Computed values

| Compound | Symmetry | Case | Theory | Remark | Result |
|---|---|---|---|---|---|
| monoclinic Cu₄AlGa₂BS₈ | C2 | - | DFT (PBEsol) | doubtful: it relaxed to a cell whose proportions differ from the given one's by over 8% | formation energy -0.6 eV/atom |
| tetragonal FePt₂ | I4/mmm | (101)-oriented surface, 13.2 Å film | rVV10 | - | net magnetic moment 1.2 μB/atom |
| tetragonal LaCu₂ | I4₁/amd | (110)-oriented surface, 12.7 Å film | DFT (LDA) | doubtful: it includes the strain energy of another functional's geometry | surface energy 1.2 J/m2 |
| RhNi2Al3 | P4/mmm | (110) surface, 12.3 Å film | HISS | - | calculated band gap 0.0 eV |